Computed values

Compound & Space group & Case & Functional & Total spin moment m$_{s}$ of the cell [Bohr magnetons] & Highest spin moment of any atom [Bohr magnetons] \\
\hline
CuAu-ordered In$_{0.5}$Al$_{0.5}$As & No. 115 & neutral point defect As$_{i}$, calculated in a cell of 32 atoms & DFT-PBE & 0.925 & 0.113 \\